{"formula": "Sc5FePo6", "sg": "P-31m", "xc": "PBEsol", "remark": "not the ground state", "elastic tensor component C13 [GPa]": 57.33, "elastic tensor component C33 [GPa]": 89.41, "elastic tensor component C44 [GPa]": 50.97, "maximum local spin moment [μ_B]": 2.774, "Poisson's ratio from the Hill-averaged bulk and shear moduli": 0.314, "longitudinal sound velocity vl (polycrystalline) [km s⁻¹]": 3.405}
{"formula": "MgZn2S2Te", "sg": "Imm2", "xc": "r²SCAN", "computed Eg^dir [eV]": 1.831}
{"formula": "Ba2Zn2AsSbF2", "sg": "P4mm", "case": "uniaxial strain ∥ [100]: -1.5%", "xc": "PBE0-1/3", "computed Eg^dir [eV]": 1.688}
{"formula": "ZnHfO3", "sg": "R-3", "xc": "G0W0+BSE", "binding energy of the lowest Q = 0 exciton [eV]": 0.606, "energy of the lowest optically active exciton [eV]": 5.549, "n(589 nm) with excitonic effects": 2.102}